Calculated properties

At the r2SCAN level, SrLu2Se4 [Fd-3m] shows a CBM effective mass of 0.49 m_0.

According to r2SCAN, BiSb3In4O12 [Pm] has a CBM effective mass of 0.69 m_0.

According to PBEsol, NaLiSnO3 [C2] has a CBM effective mass of 0.40 m_0.

According to r2SCAN, InGa2Al3Sb6 [P3m1] has a CBM effective mass of 0.05 m_0.

According to r2SCAN, ordered Mg0.4Hg0.2Zn0.4Te [R3m] has a CBM effective mass of 0.11 m_0.

According to rev-vdW-DF2, CaAl2Te4 [I422] has a CBM effective mass of 0.28 m_0.

According to r²SCAN+D3(BJ), Sn2Zn3Te5 [I-4m2] has a CBM effective mass of 0.40 m_0.

According to r2SCAN, Ag4ZrTe3S [Cm] has a CBM effective mass of 0.64 m_0.

At the PBEsol level, HgV2O6 [C2/m] (remark: doubtful) shows a CBM effective mass of 4.32 m_0.

According to PBEsol, ordered Ba0.8Ca0.2Te [I4/mmm] (remark: doubtful) has a CBM effective mass of 0.36 m_0.

At the mBEEF level, RbAu3S2 [P-3m1] shows a CBM effective mass of 0.41 m_0.

At the TASK level, Sr2Ag2SeTeF2 [P4mm] shows a CBM effective mass of 0.39 m_0.